Calculated properties

4H-CSi, Cl–Sc complex (Cl_C–Sc_Si), 4H polytype, charge -2, C1 symmetry, atom: the defect's Cl, with 3 Si and 1 Sc as neighbours by PBEsol at r²SCAN's lattice → single-atom (Einstein) wavenumber (stiffest axis, with all other atoms held) 346 cm-1
diamond-cubic Ge (Fd-3m), N on Ge's site next to interstitial O, at the measured lattice, charge -1, C1 symmetry, atom: the defect's O, with 2 Ge as neighbours by r2SCAN meta-GGA → single-atom (Einstein) wavenumber (stiffest axis, with all other atoms held) 793 cm-1, single-atom (Einstein) wavenumber (middle axis, with all other atoms held) 350 cm-1, single-atom (Einstein) wavenumber (softest axis, with all other atoms held) 132 cm-1